{"formula": "gaseous Zr(MeCp)⁻", "case": "triplet, anion of: (methylcyclopentadienyl)zirconium", "xc": "r2SCAN-D4//ωB97X-D3(BJ)", "E_elec(S = 2) − E_elec(S = 1) [eV]": 0.14}